DFT results

HSEsol run on Tl24Hg7CdBr40 (#119) finished: formation enthalpy = -0.78 eV per atom
r²SCAN run on Mn3Co4Ga(100) surface (#139), slab: large finished: r2SCAN-calculated carbon adsorption energy ΔE_C = 1.076 eV
r²SCAN run on CaAcAl (#194) finished: net magnetization = 0.00 Bohr magnetons per atom
r²SCAN+U run on ErV3O9 (C2/c), (31-1) surface (remark: with the H2O split) finished: cation-site H2O adsorption energy = -3.13 eV, cation-site adsorption energy of CO relative to that of H2O = 1.63 eV